Within LAK ΔSCF on r2SCAN geometries, a metal with a share of the trapped electrons at an O vacancy (charge 0) in amorphous phase of InGaZnO4 (270 K/ps quench) (remark: not checked against measurements; a learned potential made the glass; some sites aren't minima in HSE06; some sites include a lasting rearrangement of the glass) is found to have an average In 3d binding energy shift of the 7 In atoms coordinated by 5 O, with respect to the In average in the defect-free film of -0.18 eV, a mean shift in Zn 2p core-electron binding energy (ΔCEBE) across 11 sites where the atom is zinc, measured from that element's average in the defect-free film of 0.16 eV, a Zn 2p CLS (min. of 11 Zn sites, site BE minus average Zn BE in the defect-free film) of -0.43 eV, a highest zinc 2p binding-energy shift among the 11 sites occupied by zinc, with that element's mean in the defect-free film taken as zero of 0.93 eV and a 1σ of the Zn 2p CLS (N = 11 sites with Zn as that atom) of 0.42 eV.